Simulation summary

| Compound | Space group | Case | Method | Result |
|---|---|---|---|---|
| WTi2C2Si | P63/mmc | As substituting for Si, 1 in 8 | DFT (r2SCAN) | DOS within ~0.4 eV of EF 0.436 states/eV per atom |
| MnV3Zr2 | #166 | substitutional hafnium impurity at the zirconium site, 1 in every 8 substituted | rev-vdW-DF2 | DOS within ~0.4 eV of EF 1.133 states/eV per atom |
| FeNbGe | #62 | - | TM | DOS within ~0.4 eV of EF 0.736 states/eV per atom |
| Co3Si | #225 | - | hybrid DFT (HSE06) | DOS within ~0.4 eV of EF 0.375 states/eV per atom; spin polarization near EF -35.92 %; largest on-site spin moment 1.991 μ_B |
| TaSi2 | #151 | substitutional rhodium impurity at the silicon site, 1 in every 18 substituted | DFT (r2SCAN) | DOS within ~0.4 eV of EF 0.337 states/eV per atom |
| Ni2PdPtGe4 | #6 | substitutional zinc impurity at the platinum site, 1 in every 4 substituted | DFT (r2SCAN) | DOS within ~0.4 eV of EF 0.324 states/eV per atom |
| BiCa2As | #123 | - | r2SCAN+rVV10 | DOS within ~0.4 eV of EF 0.390 states/eV per atom |
| ordered Rh2ZnSn0.5Si0.5 | #123 | neutral carbon at an interstitial site, cell size N_atoms = 32 | DFT (r2SCAN) | DOS within ~0.4 eV of EF 0.295 states/eV per atom |
| ZrHf2Al4C6 | #160 | neutral antisite zirconium on the hafnium sublattice (site 1 of 2), cell size N_atoms = 52 | hybrid DFT (HSE06) | DOS within ~0.4 eV of EF 0.094 states/eV per atom |
| Hf2Sn3Se10 | C2/m | - | SG4 | DOS within ~0.4 eV of EF 0.342 states/eV per atom |
| ordered Sr0.125Ca0.875 | #225 | substitutional zirconium impurity at the strontium site, 1 in every 4 substituted | DFT (PBEsol) | DOS within ~0.4 eV of EF 1.298 states/eV per atom |
| BaRhIrSn2 | P4/nmm | neutral Ir-on-Rh antisite, 30-atom cell | DFT (r2SCAN) | DOS within ~0.4 eV of EF 0.627 states/eV per atom |